DFT results

DFT (PBE) predicts that the (101) surface plane of LaCo$_{2}$As$_{2}$ (#139) (slab thickness = 11.4 Å) has a density of states within about 0.2 eV of the Fermi level of 0.667 states/eV per atom, a spin polarisation near the Fermi level of 10.86 % and a largest spin moment on one atom of 0.809 μB.